Simulation summary

compound	space group	measured	functional	result
K-Hg-Tl compound KHgTl	#62	-	DFT (r2SCAN)	net magnetic moment 0.00 μB/atom
uranium ruthenium germanide U₄Ru₇Ge₆	#229	-	DFT (PBE)	calculated band gap 0.00 eV
scandium technetium oxide Sc₂TcO₅	#15	-	DFT (r2SCAN)	largest atomic moment 1.69 μB; magnetisation 0.00 T; lead of parallel spins over the best other order -23 meV per magnetic atom
chalcopyrite BeCN₂	-	-	QSGW with the vertex	band gap by QSGW with the vertex 6.27 eV; least direct gap by QSGW with the vertex 6.27 eV
zinc telluride ZnTe	-	formation enthalpy -30 kcal/mol (298 K)	hybrid DFT (HSE06)	formation energy -0.62 eV/atom
yttrium gallium germanide Y₂Ga₃Ge	#25	-	DFT (r2SCAN)	shear modulus 59 GPa
Si2O(SO4)3	R-3c	-	DFT (r2SCAN)	density 2.05 g/cm³; cohesive energy 4.82 eV/atom
Be(H₂PO₂)₂	#122	-	hybrid DFT (HSE06)	calculated band gap 7.16 eV
plutonium fluoride PuF₃	#194	PuF3 (P-3c1): formation enthalpy -1586.7 kJ/mol, or -4.1113 eV/atom (298.15 K)	DFT (r2SCAN)	formation energy -4.18 eV/atom
barium bismuth osmium oxide Ba₂BiOsO₆	#148	-	DFT (r2SCAN)	density 8.31 g/cm³; energy above competing phases -10 meV/atom; cohesive energy 5.20 eV/atom
manganese vanadium oxide Mn₂VO₄	#8	-	r²SCAN+U	density 4.75 g/cm³; energy above competing phases 69 meV/atom
L12 LaTl3	Pm-3m	formation enthalpy -181 kJ/mol, or -0.468 eV/atom (AuCu3 type, 298 K, calorimetry)	DFT (r2SCAN)	formation energy -0.43 eV/atom
LiCrTeS	I41md	-	DFT (PBE)	calculated band gap 0.62 eV
Sc3TiAs4	P4/mmm	-	DFT (r2SCAN)	volume 19.6 Å³/atom
potassium zinc telluride K₂Zn₃Te₄	#134	-	r²SCAN+rVV10	formation energy -0.77 eV/atom
CaGeF₆	#33	-	hybrid DFT (HSE06)	net magnetic moment 0.00 μB/atom